Relaxed structures from a DFT study of an N vacancy near the interface of Si3N4 on the polar faces of GaN

They can include metastable forms and reference structures, such as a clean host or a free molecule. Learned potentials proposed many of the starting structures, and made any amorphous part.

A periodic cell (Ga75H21N145Si50, charge +3), relaxed in r2SCAN:
291
Lattice="11.4786 0 0 -0.4415 11.4701 0 -0.2932 -0.2245 23.9293" pbc="T T T"
H 7.215 10.329 0.028
N 10.167 1.211 0.427
N 0.069 6.584 0.485
N 9.1 4.37 0.612
N 6.968 1.972 0.738
N 5.906 5.056 0.698
N 3.278 5.675 0.664
N 1.692 0.392 0.823
N 3.8 2.659 0.835
N 0.783 3.566 0.821
N 2.205 8.823 0.788
N 10.543 9.605 0.754
N 4.294 11.088 0.803
N 8.286 7.357 0.872
N 5.271 8.101 0.962
N 7.418 10.424 1.011
Ga 8.711 2.442 1.258
Ga 7.721 5.575 1.318
Ga 1.84 7.003 1.262
Ga 10.119 7.825 1.333
Ga 9.243 10.947 1.32
Ga 0.41 1.635 1.361
Ga 5.676 3.182 1.372
Ga 10.979 4.866 1.433
Ga 0.842 10.142 1.377
Ga 6.517 0.285 1.461
Ga 3.358 0.853 1.505
Ga 2.596 4.018 1.493
Ga 3.92 9.358 1.533
Ga 7.022 8.643 1.578
Ga 4.822 6.376 1.687
N 8.787 2.492 3.238
N 1.733 7.038 3.234
N 0.358 1.729 3.316
N 5.643 3.26 3.331
N 10.95 4.82 3.312
N 7.832 5.539 3.267
N 10.108 7.827 3.275
N 0.817 10.095 3.338
N 9.226 10.929 3.282
N 6.527 0.199 3.396
N 3.463 0.944 3.422
N 2.569 4.021 3.386
N 3.909 9.366 3.43
N 4.787 6.332 3.527
N 7.005 8.614 3.467
Ga 9.173 4.269 3.945
Ga 1.673 0.427 4.006
Ga 10.089 1.23 3.99
Ga 7 1.994 3.968
Ga 3.904 2.728 4.038
Ga 0.793 3.49 4
Ga 6.114 5.002 4.044
Ga -0.041 6.597 3.98
Ga 8.344 7.311 3.992
Ga 2.124 8.84 4.008
Ga 10.529 9.634 3.972
Ga 7.461 10.434 4.018
Ga 2.994 5.795 4.065
Ga 5.242 8.131 4.128
Ga 4.343 11.164 4.083
N 10.087 1.228 5.937
N 7 1.993 5.919
N 0.807 3.51 5.932
N 9.205 4.281 5.888
N -0.056 6.584 5.914
N 8.34 7.336 5.925
N 2.127 8.863 5.945
N 10.523 9.645 5.916
N 1.681 0.452 5.955
N 3.896 2.749 5.969
N 6.115 5.03 5.961
N 3.009 5.804 5.978
N 5.229 8.109 6.027
N 7.452 10.421 5.953
N 4.34 11.164 6.005
Ga 6.559 0.213 6.613
Ga 3.44 0.968 6.631
Ga 0.372 1.73 6.623
Ga 8.759 2.5 6.579
Ga 5.669 3.243 6.607
Ga 2.567 4.016 6.622
Ga 10.972 4.793 6.57
Ga 7.886 5.556 6.567
Ga 4.787 6.304 6.616
Ga 1.7 7.092 6.613
Ga 10.101 7.874 6.583
Ga 7.018 8.631 6.59
Ga 3.883 9.38 6.631
Ga 0.803 10.144 6.618
Ga 9.215 10.915 6.61
N 8.757 2.509 8.523
N 5.664 3.245 8.543
N 10.989 4.801 8.515
N 7.879 5.577 8.491
N 4.787 6.299 8.547
N 1.711 7.1 8.534
N 10.107 7.91 8.526
N 7.003 8.641 8.52
N 6.545 0.207 8.561
N 3.443 0.976 8.573
N 0.385 1.738 8.581
N 2.573 4.024 8.561
N 3.885 9.372 8.557
N 0.814 10.154 8.577
N 9.213 10.919 8.561
Ga 9.204 4.312 9.121
Ga -0.061 6.61 9.134
Ga 8.336 7.365 9.121
Ga 5.236 8.099 9.136
Ga 10.084 1.238 9.188
Ga 6.994 1.989 9.193
Ga 3.895 2.756 9.224
Ga 0.824 3.522 9.236
Ga 6.129 5.027 9.156
Ga 3.009 5.811 9.196
Ga 2.128 8.871 9.227
Ga 7.442 10.414 9.195
Ga 4.318 11.157 9.191
Ga 1.702 0.451 9.276
Ga 10.543 9.687 9.274
N 9.197 4.361 11.042
N -0.062 6.653 11.049
N 8.344 7.398 11.032
N 10.064 1.259 11.125
N 6.141 5.004 11.101
N 3.004 5.821 11.133
N 5.249 8.075 11.067
N 4.281 11.117 11.127
N 1.713 0.442 11.246
N 6.995 1.98 11.159
N 3.898 2.769 11.171
N 0.823 3.541 11.23
N 2.142 8.85 11.177
N 7.424 10.422 11.162
N 10.552 9.757 11.303
Ga 10.96 4.886 11.639
Ga 6.474 0.181 11.739
Ga 8.779 2.583 11.685
Ga 7.869 5.644 11.707
Ga 4.798 6.281 11.675
Ga 10.091 7.916 11.727
Ga 7.002 8.613 11.696
Ga 3.929 9.303 11.737
Ga 0.351 1.721 11.841
Ga 5.669 3.237 11.761
Ga 1.674 7.066 11.806
Ga 3.477 0.979 11.877
Ga 2.603 4.067 11.896
Ga 9.129 11.016 11.853
Ga 0.924 10.125 11.994
H 3.676 1.122 13.449
H 0.216 1.51 13.381
N 8.975 2.972 13.535
N 6.118 0.072 13.591
N 10.798 5.23 13.572
N 8.079 5.803 13.629
N 5.021 6.155 13.567
N 9.998 7.849 13.629
N 6.992 8.333 13.597
N 1.405 7.147 13.733
N 4.061 8.717 13.736
N 2.961 4.303 13.769
N 9.034 0.018 13.939
N 5.604 3.188 13.881
H -0.005 4.563 13.974
N 1.574 9.84 13.957
H 6.576 3.471 14.066
Si 9.157 4.6 14.058
Si 8.401 7.449 14.143
H 4.257 9.661 14.107
Si -0.217 6.862 14.249
Si 5.5 7.656 14.173
Si 4.555 4.713 14.306
H 0.473 2.659 14.401
Si 2.384 8.359 14.463
H 9.337 10.988 14.477
Si 5.686 1.42 14.619
Si 6.98 11.216 14.649
Si 8.877 1.737 14.693
N 0.577 3.398 15.105
Si 2.188 3.926 15.227
N 7.314 1.429 15.329
Si 0.911 10.615 15.253
N 1.556 0.822 15.535
N 9.218 4.335 15.724
N 10.686 10.664 15.677
N 3.415 2.773 15.833
N 10.125 1.846 15.909
N 5.696 7.697 15.891
N 8.465 7.889 15.862
N 4.745 0.604 15.996
N 4.668 4.938 16.033
N -0.392 6.805 16.009
N 6.617 10.241 15.992
Si 10.64 3.47 16.114
N 2.801 8.051 16.163
Si -0.078 0.816 16.285
Si 3.063 1.214 16.276
H 9.071 5.124 16.339
N 1.924 5.255 16.375
Si 7.038 8.624 16.441
Si 4.592 3.454 16.901
Si 9.806 7.601 16.884
Si 4.373 7.96 16.873
N 1.286 10.031 16.902
Si 5.271 10.912 16.951
Si 0.476 5.745 17.123
H 6.713 2.448 17.154
Si 3.407 5.43 17.158
Si -0.363 10.197 17.291
N 4.235 9.611 17.521
N 11.075 4.2 17.574
Si 2.508 9.174 17.593
N 5.997 2.864 17.766
H 6.758 6.162 17.835
N 2.674 1.326 17.938
N 10.309 8.914 17.947
N -0.134 0.309 18.015
N 9.392 6.45 18.081
N 4.038 6.716 18.074
N 3.531 4.01 18.159
N 7.048 8.778 18.167
N 6.752 0.172 18.278
H 2.051 0.617 18.299
H 8.918 2.022 18.292
N 0.589 6.699 18.597
Si 7.911 6.017 18.749
Si 2.806 2.7 18.928
Si 9.976 3.856 18.931
Si 7.318 10.358 18.923
N 9.599 2.165 19.041
N 8.229 4.355 19.008
Si 6.672 3.707 19.219
N 2.104 8.826 19.346
Si 10.328 0.663 19.385
Si 5.817 1.107 19.445
Si 10.55 6.467 19.362
N 8.944 10.652 19.503
Si 10.092 9.271 19.639
Si 4.238 6.216 19.744
Si 6.486 8.085 19.711
Si 1.602 7.239 19.908
N 4.068 2.164 20.029
N 1.451 2.983 19.991
N 5.393 4.785 20.009
N 10.854 4.886 20.043
N 4.499 11.223 20.1
N 2.547 5.819 20.243
N 7.491 6.814 20.239
N 9.902 7.731 20.327
N 4.883 7.832 20.291
N 6.484 2.457 20.414
N 6.616 9.693 20.357
N 2.129 0.271 20.505
Si 1.113 4.603 20.536
N -0.055 9.85 20.628
Si 1.69 10.004 20.609
Si 3.742 0.659 20.828
Si 4.992 3.361 20.906
Si 4.731 9.579 20.893
Si 1.099 1.544 21.01
N 10.946 0.928 21.09
H -0.413 10.661 21.14
Si 8.666 7.346 21.435
N 0.707 7.327 21.545
H 0.166 8.196 21.521
N 3.074 9.777 21.76
Si 7.231 10.014 21.949
N 8.347 0.206 22.187
N 0.795 4.773 22.274
N 9.528 5.952 22.339
N 8.187 8.671 22.345
N 4.155 3.646 22.393
N 4.074 0.889 22.484
Si 9.804 1.163 22.501
N 1.598 2.163 22.547
N 10.191 2.967 22.521
N 5.496 10.03 22.469
Si -0.108 6.202 22.608
H 4.59 6.224 22.553
H 7.586 0.723 22.65
Si 9.314 4.369 22.927
Si 0.427 3.3 23.033
Si 4.021 10.755 22.994
Si 3.291 2.261 23.067
Si 4.317 5.048 23.396
H 2.003 8.669 23.699
H 10.18 9.375 23.663
H 7.936 7.388 23.804
H 4.995 7.865 23.871

A periodic cell (Ga75H21N145Si50, charge +2, net moment 1 μB), relaxed in r2SCAN:
291
Lattice="11.4786 0 0 -0.4415 11.4701 0 -0.2932 -0.2245 23.9293" pbc="T T T"
H 7.22 10.317 0.038
N 10.168 1.2 0.438
N 0.072 6.574 0.505
N 9.153 4.373 0.649
N 5.912 5.05 0.713
N 3.286 5.67 0.672
N 1.694 0.386 0.84
N 6.977 1.97 0.76
N 3.799 2.656 0.841
N 0.78 3.56 0.832
N 2.21 8.816 0.798
N 10.544 9.595 0.765
N 4.299 11.084 0.812
N 8.289 7.346 0.886
N 5.275 8.095 0.974
N 7.421 10.415 1.021
Ga 8.727 2.476 1.248
Ga 7.754 5.544 1.315
Ga 1.832 6.988 1.257
Ga 10.132 7.802 1.327
Ga 9.247 10.947 1.319
Ga 0.407 1.638 1.357
Ga 5.679 3.178 1.373
Ga 10.93 4.844 1.41
Ga 0.843 10.134 1.38
Ga 6.528 0.283 1.466
Ga 3.362 0.852 1.508
Ga 2.581 4.014 1.488
Ga 3.923 9.352 1.536
Ga 7.032 8.631 1.583
Ga 4.829 6.366 1.694
N 8.791 2.487 3.25
N 1.74 7.034 3.242
N 0.363 1.723 3.324
N 5.647 3.255 3.34
N 10.961 4.812 3.318
N 7.837 5.533 3.281
N 10.113 7.82 3.28
N 0.822 10.088 3.346
N 9.23 10.922 3.289
N 6.532 0.193 3.405
N 3.468 0.939 3.429
N 2.575 4.016 3.39
N 3.914 9.362 3.438
N 4.792 6.327 3.537
N 7.01 8.608 3.476
Ga 9.186 4.265 3.944
Ga 1.675 0.423 4.002
Ga 10.092 1.226 3.987
Ga 7.009 1.991 3.965
Ga 3.907 2.726 4.037
Ga 0.792 3.491 3.994
Ga 6.123 4.998 4.046
Ga -0.037 6.582 3.973
Ga 8.351 7.302 3.991
Ga 2.128 8.831 4.008
Ga 10.531 9.624 3.97
Ga 7.467 10.429 4.019
Ga 2.997 5.789 4.064
Ga 5.247 8.126 4.129
Ga 4.348 11.16 4.084
N 10.092 1.222 5.943
N 7.004 1.988 5.925
N 0.813 3.504 5.937
N 9.21 4.277 5.897
N -0.051 6.58 5.918
N 8.345 7.332 5.932
N 10.528 9.64 5.921
N 1.686 0.447 5.959
N 3.9 2.744 5.974
N 6.12 5.025 5.969
N 3.013 5.798 5.982
N 5.234 8.104 6.033
N 2.132 8.858 5.95
N 7.457 10.416 5.959
N 4.345 11.159 6.011
Ga 6.564 0.209 6.612
Ga 3.444 0.963 6.63
Ga 0.377 1.726 6.621
Ga 8.764 2.496 6.578
Ga 5.673 3.238 6.607
Ga 2.571 4.01 6.622
Ga 10.978 4.788 6.568
Ga 7.891 5.55 6.568
Ga 4.791 6.298 6.616
Ga 1.703 7.086 6.612
Ga 10.106 7.867 6.582
Ga 7.024 8.626 6.59
Ga 3.887 9.376 6.632
Ga 0.807 10.139 6.616
Ga 9.221 10.91 6.61
N 8.761 2.505 8.528
N 5.668 3.24 8.547
N 10.994 4.797 8.52
N 7.883 5.573 8.496
N 1.715 7.096 8.538
N 10.111 7.905 8.53
N 7.007 8.637 8.524
N 6.55 0.202 8.565
N 3.448 0.972 8.577
N 0.39 1.733 8.585
N 2.577 4.02 8.565
N 4.792 6.295 8.551
N 3.889 9.368 8.561
N 0.818 10.149 8.58
N 9.217 10.914 8.565
Ga 9.209 4.308 9.122
Ga -0.057 6.605 9.135
Ga 8.341 7.361 9.122
Ga 5.24 8.095 9.137
Ga 10.089 1.234 9.189
Ga 6.998 1.985 9.194
Ga 3.899 2.752 9.225
Ga 0.828 3.518 9.237
Ga 6.133 5.022 9.157
Ga 3.013 5.806 9.197
Ga 2.132 8.867 9.229
Ga 7.446 10.409 9.197
Ga 4.322 11.153 9.193
Ga 1.706 0.446 9.276
Ga 10.547 9.682 9.275
N 9.201 4.358 11.044
N 8.348 7.394 11.035
N 10.068 1.254 11.128
N 6.146 5 11.105
N 3.007 5.817 11.136
N -0.058 6.649 11.052
N 5.253 8.071 11.07
N 4.286 11.113 11.131
N 1.716 0.437 11.248
N 6.999 1.976 11.163
N 3.901 2.765 11.175
N 0.827 3.537 11.233
N 2.146 8.846 11.181
N 7.427 10.418 11.166
N 10.557 9.753 11.308
Ga 10.964 4.882 11.643
Ga 6.477 0.178 11.744
Ga 8.783 2.579 11.687
Ga 7.874 5.641 11.711
Ga 4.802 6.278 11.677
Ga 10.095 7.912 11.731
Ga 7.006 8.608 11.699
Ga 3.932 9.3 11.741
Ga 0.355 1.717 11.843
Ga 5.672 3.234 11.766
Ga 1.678 7.063 11.811
Ga 3.48 0.975 11.88
Ga 2.606 4.064 11.9
Ga 9.133 11.012 11.857
Ga 0.929 10.121 12
H 0.224 1.505 13.383
H 3.671 1.115 13.45
N 8.98 2.969 13.536
N 6.122 0.073 13.596
N 10.802 5.227 13.575
N 8.084 5.8 13.632
N 5.025 6.155 13.569
N 10 7.845 13.633
N 6.996 8.329 13.598
N 1.408 7.145 13.737
N 4.065 8.715 13.739
N 2.962 4.303 13.772
N 9.039 0.014 13.943
N 5.606 3.188 13.886
H -0.001 4.559 13.979
N 1.58 9.837 13.961
H 6.578 3.472 14.071
Si 9.162 4.596 14.062
Si 8.404 7.446 14.15
H 4.259 9.658 14.112
Si 5.504 7.655 14.179
Si 4.553 4.715 14.311
Si -0.213 6.859 14.257
H 0.481 2.655 14.407
Si 2.388 8.356 14.471
H 9.343 10.985 14.482
Si 5.692 1.42 14.629
Si 8.884 1.735 14.696
Si 6.984 11.214 14.656
N 0.582 3.397 15.107
Si 2.192 3.927 15.234
N 7.322 1.428 15.331
Si 0.919 10.613 15.259
N 1.564 0.82 15.539
N 9.222 4.33 15.726
N 10.694 10.663 15.675
N 3.422 2.774 15.835
N 10.134 1.843 15.906
N 5.699 7.698 15.895
N 8.467 7.886 15.866
N 4.75 0.603 16
N 4.66 4.945 16.033
N -0.391 6.801 16.012
N 6.62 10.239 15.997
Si 10.646 3.467 16.12
N 2.805 8.045 16.166
Si -0.071 0.813 16.291
Si 3.068 1.217 16.285
H 9.069 5.112 16.348
N 1.923 5.254 16.38
Si 7.041 8.622 16.452
Si 4.597 3.462 16.905
Si 9.808 7.596 16.893
Si 4.377 7.957 16.881
N 1.29 10.024 16.905
Si 5.273 10.91 16.959
H 6.726 2.47 17.143
Si 0.476 5.743 17.136
Si 3.404 5.432 17.168
Si -0.36 10.195 17.294
N 4.235 9.609 17.523
N 11.078 4.196 17.577
Si 2.508 9.166 17.607
N 6.009 2.89 17.75
H 6.766 6.165 17.848
N 2.677 1.331 17.943
N 10.309 8.914 17.944
N -0.129 0.307 18.014
N 9.397 6.445 18.086
N 4.043 6.715 18.081
N 3.533 4.009 18.161
N 7.048 8.778 18.174
N 6.748 0.171 18.283
H 2.058 0.62 18.307
H 8.919 2.021 18.293
N 0.594 6.699 18.601
Si 7.917 6.015 18.765
Si 2.81 2.702 18.941
Si 9.977 3.855 18.941
Si 7.32 10.357 18.931
N 9.606 2.163 19.035
N 8.233 4.35 19.001
Si 6.677 3.704 19.221
Si 10.335 0.663 19.391
Si 10.556 6.467 19.374
N 2.108 8.82 19.353
Si 5.817 1.094 19.463
N 8.947 10.654 19.495
Si 10.091 9.269 19.641
Si 6.5 8.08 19.73
Si 4.242 6.212 19.756
Si 1.6 7.232 19.93
N 4.073 2.158 20.036
N 1.457 2.984 19.999
N 5.396 4.778 20.011
N 10.859 4.884 20.043
N 4.499 11.215 20.112
N 2.555 5.816 20.25
N 7.503 6.811 20.251
N 9.9 7.736 20.322
N 4.891 7.829 20.299
N 6.487 2.444 20.404
N 6.621 9.693 20.365
N 2.131 0.269 20.51
Si 1.11 4.598 20.566
N -0.054 9.852 20.622
Si 1.69 10 20.617
Si 3.741 0.655 20.838
Si 5.005 3.355 20.917
Si 4.736 9.573 20.906
Si 1.1 1.545 21.021
N 10.953 0.92 21.081
H -0.411 10.671 21.125
N 0.701 7.309 21.545
Si 8.693 7.324 21.465
H 0.152 8.17 21.516
N 3.076 9.772 21.769
Si 7.246 10.017 21.957
N 8.352 0.213 22.183
N 0.786 4.766 22.288
N 9.546 5.974 22.35
N 8.197 8.674 22.346
N 4.161 3.639 22.399
N 4.069 0.887 22.493
Si 9.806 1.193 22.499
N 10.177 2.956 22.536
N 5.501 10.031 22.476
H 7.585 0.737 22.627
N 1.586 2.166 22.558
Si -0.158 6.179 22.617
H 4.602 6.215 22.564
Si 9.046 4.308 22.793
Si 0.375 3.295 23.038
Si 4.025 10.754 23.003
Si 3.276 2.261 23.073
Si 4.328 5.038 23.406
H 2.004 8.661 23.708
H 10.18 9.366 23.673
H 7.944 7.364 23.816
H 5 7.854 23.882

A periodic cell (Ga75H21N145Si50, charge +1), relaxed in r2SCAN:
291
Lattice="11.4786 0 0 -0.4415 11.4701 0 -0.2932 -0.2245 23.9293" pbc="T T T"
H 7.226 10.297 0.043
N 10.162 1.183 0.448
N 0.072 6.561 0.519
N 9.168 4.358 0.675
N 5.907 5.044 0.739
N 3.29 5.665 0.677
N 6.974 1.96 0.783
N 3.798 2.653 0.843
N 0.781 3.552 0.838
N 2.207 8.807 0.803
N 10.539 9.581 0.772
N 4.297 11.079 0.815
N 1.69 0.379 0.851
N 8.284 7.332 0.895
N 5.271 8.088 0.983
N 7.418 10.402 1.027
Ga 8.731 2.494 1.231
Ga 0.398 1.638 1.349
Ga 7.77 5.513 1.301
Ga 1.827 6.973 1.252
Ga 10.134 7.777 1.317
Ga 9.244 10.941 1.318
Ga 5.678 3.171 1.376
Ga 10.906 4.824 1.4
Ga 0.837 10.124 1.377
Ga 6.531 0.274 1.468
Ga 3.359 0.85 1.505
Ga 2.571 4.01 1.483
Ga 3.92 9.345 1.535
Ga 7.034 8.616 1.583
Ga 4.827 6.357 1.705
N 1.741 7.029 3.248
N 0.363 1.715 3.328
N 8.789 2.477 3.26
N 5.645 3.249 3.35
N 10.969 4.802 3.331
N 7.836 5.528 3.29
N 10.112 7.811 3.283
N 9.228 10.913 3.296
N 6.531 0.182 3.413
N 3.467 0.933 3.432
N 2.576 4.01 3.393
N 3.912 9.356 3.441
N 0.82 10.08 3.35
N 4.79 6.323 3.55
N 7.009 8.6 3.482
Ga 9.19 4.259 3.936
Ga 1.672 0.417 3.995
Ga 10.089 1.221 3.983
Ga 7.012 1.985 3.959
Ga 3.906 2.722 4.035
Ga 0.791 3.486 3.991
Ga 6.126 4.992 4.045
Ga -0.037 6.57 3.969
Ga 8.351 7.29 3.987
Ga 2.126 8.823 4.005
Ga 10.528 9.613 3.965
Ga 7.467 10.421 4.017
Ga 2.995 5.781 4.064
Ga 5.247 8.121 4.129
Ga 4.346 11.155 4.082
N 10.092 1.216 5.947
N 7.003 1.982 5.928
N 0.814 3.498 5.942
N 9.21 4.272 5.902
N -0.051 6.576 5.922
N 8.345 7.328 5.935
N 10.527 9.634 5.923
N 1.686 0.441 5.96
N 3.899 2.739 5.978
N 6.119 5.02 5.974
N 3.012 5.793 5.987
N 5.233 8.101 6.037
N 2.132 8.853 5.953
N 7.457 10.411 5.963
N 4.344 11.155 6.014
Ga 6.564 0.205 6.609
Ga 3.442 0.959 6.627
Ga 0.377 1.72 6.618
Ga 8.764 2.491 6.573
Ga 5.673 3.232 6.604
Ga 2.57 4.004 6.621
Ga 10.978 4.782 6.563
Ga 7.892 5.545 6.564
Ga 4.791 6.293 6.613
Ga 1.702 7.081 6.61
Ga 10.106 7.862 6.579
Ga 7.024 8.621 6.587
Ga 3.886 9.372 6.63
Ga 0.806 10.134 6.612
Ga 9.221 10.905 6.607
N 8.761 2.502 8.529
N 5.667 3.238 8.549
N 10.994 4.794 8.52
N 7.883 5.57 8.497
N 1.715 7.093 8.539
N 10.111 7.902 8.531
N 7.007 8.634 8.525
N 6.549 0.199 8.567
N 3.447 0.969 8.578
N 0.389 1.729 8.586
N 2.577 4.017 8.567
N 4.791 6.292 8.552
N 3.888 9.366 8.562
N 0.817 10.146 8.58
N 9.217 10.911 8.567
Ga 9.209 4.306 9.118
Ga -0.057 6.602 9.133
Ga 8.341 7.358 9.119
Ga 5.24 8.093 9.134
Ga 10.088 1.231 9.187
Ga 6.998 1.983 9.192
Ga 3.899 2.749 9.224
Ga 0.828 3.515 9.235
Ga 6.134 5.02 9.155
Ga 3.013 5.804 9.195
Ga 2.131 8.864 9.227
Ga 7.446 10.407 9.195
Ga 4.322 11.15 9.191
Ga 1.705 0.442 9.274
Ga 10.547 9.679 9.273
N 9.201 4.358 11.042
N 8.349 7.393 11.033
N 10.067 1.253 11.127
N 6.146 4.999 11.104
N 3.007 5.817 11.136
N -0.057 6.648 11.051
N 5.253 8.071 11.068
N 4.286 11.112 11.13
N 1.716 0.435 11.246
N 6.998 1.977 11.162
N 3.901 2.765 11.175
N 0.826 3.535 11.232
N 2.147 8.845 11.18
N 7.427 10.418 11.166
N 10.557 9.752 11.309
Ga 10.964 4.881 11.643
Ga 6.477 0.179 11.743
Ga 8.783 2.58 11.685
Ga 7.874 5.641 11.71
Ga 4.802 6.279 11.675
Ga 10.095 7.91 11.73
Ga 7.006 8.607 11.697
Ga 3.932 9.299 11.741
Ga 0.355 1.715 11.842
Ga 5.671 3.234 11.767
Ga 1.677 7.063 11.811
Ga 3.478 0.973 11.879
Ga 2.605 4.063 11.9
Ga 9.133 11.011 11.858
Ga 0.93 10.12 12.002
H 3.66 1.113 13.448
H 0.224 1.503 13.382
N 8.982 2.972 13.532
N 6.123 0.081 13.595
N 10.803 5.229 13.574
N 8.084 5.801 13.63
N 5.025 6.159 13.565
N 10 7.845 13.631
N 6.996 8.329 13.595
N 1.407 7.15 13.736
N 4.066 8.718 13.737
N 2.958 4.309 13.77
N 9.041 0.017 13.941
N 5.605 3.193 13.886
H -0.001 4.561 13.981
N 1.584 9.841 13.958
H 6.576 3.48 14.07
Si 9.163 4.599 14.062
H 4.259 9.66 14.111
Si 8.404 7.449 14.151
Si 5.505 7.658 14.179
Si 4.548 4.723 14.311
Si -0.214 6.861 14.26
H 0.484 2.659 14.41
Si 2.389 8.359 14.472
H 9.346 10.99 14.482
Si 5.695 1.426 14.633
Si 8.889 1.739 14.694
Si 6.986 11.219 14.654
N 0.583 3.403 15.106
Si 2.193 3.935 15.238
N 7.327 1.433 15.327
Si 0.927 10.621 15.258
N 1.572 0.827 15.538
N 9.222 4.33 15.724
N 10.701 10.672 15.666
N 3.427 2.783 15.831
N 10.14 1.847 15.899
N 5.7 7.704 15.893
N 8.467 7.889 15.864
N 4.752 0.608 15.996
N 4.649 4.961 16.027
N -0.393 6.804 16.01
N 6.62 10.242 15.991
Si 10.647 3.472 16.124
N 2.807 8.047 16.164
Si -0.065 0.819 16.29
Si 3.073 1.228 16.289
H 9.06 5.106 16.353
N 1.919 5.261 16.38
Si 7.042 8.626 16.455
Si 4.599 3.478 16.904
Si 9.807 7.6 16.895
Si 4.378 7.96 16.883
N 1.294 10.028 16.9
Si 5.274 10.913 16.959
H 6.735 2.503 17.123
Si 0.472 5.747 17.142
Si 3.398 5.442 17.171
Si -0.357 10.202 17.288
N 4.234 9.614 17.516
N 11.077 4.202 17.577
Si 2.508 9.169 17.611
N 6.019 2.924 17.726
N 2.682 1.344 17.945
H 6.773 6.181 17.854
N 10.307 8.924 17.932
N -0.124 0.314 18.005
N 9.402 6.45 18.086
N 4.044 6.722 18.082
N 3.532 4.017 18.157
N 7.046 8.788 18.172
N 6.743 0.175 18.276
H 2.071 0.63 18.316
H 8.913 2.03 18.295
N 0.597 6.709 18.598
Si 7.921 6.024 18.775
Si 9.973 3.864 18.948
Si 7.32 10.364 18.929
N 9.611 2.17 19.026
Si 2.814 2.715 18.952
N 8.234 4.356 18.98
Si 6.682 3.708 19.216
N 2.114 8.824 19.35
Si 10.34 0.673 19.39
Si 10.559 6.479 19.382
Si 5.817 1.087 19.467
N 8.947 10.665 19.479
Si 10.091 9.28 19.633
Si 6.509 8.086 19.737
Si 4.246 6.213 19.76
Si 1.601 7.234 19.937
N 4.073 2.169 20.046
N 1.454 2.993 19.999
N 5.399 4.778 20.004
N 10.86 4.894 20.039
N 4.494 11.217 20.112
N 2.561 5.82 20.25
N 7.513 6.825 20.253
N 4.896 7.834 20.298
N 9.897 7.755 20.31
N 6.491 2.434 20.379
N 6.62 9.705 20.363
N 2.135 0.275 20.509
Si 1.102 4.602 20.585
N -0.051 9.864 20.603
Si 1.691 10.004 20.614
Si 3.741 0.664 20.843
Si 5.027 3.359 20.926
Si 4.737 9.575 20.909
Si 1.099 1.552 21.025
N 10.96 0.915 21.067
H -0.406 10.69 21.099
N 0.702 7.306 21.533
Si 8.713 7.331 21.485
H 0.14 8.157 21.499
N 3.076 9.773 21.769
Si 7.252 10.037 21.956
N 8.351 0.232 22.171
N 0.773 4.767 22.297
N 8.204 8.701 22.341
N 4.174 3.638 22.405
N 9.547 6.021 22.359
N 4.068 0.888 22.497
Si 9.807 1.218 22.497
N 10.17 2.942 22.546
N 5.501 10.04 22.475
H 7.578 0.775 22.579
N 1.587 2.174 22.558
Si -0.198 6.173 22.619
H 4.62 6.211 22.579
Si 8.818 4.27 22.692
Si 0.338 3.291 23.038
Si 4.024 10.756 23.004
Si 3.272 2.267 23.072
Si 4.345 5.032 23.417
H 2 8.651 23.712
H 10.169 9.353 23.68
H 7.947 7.327 23.821
H 4.997 7.839 23.892
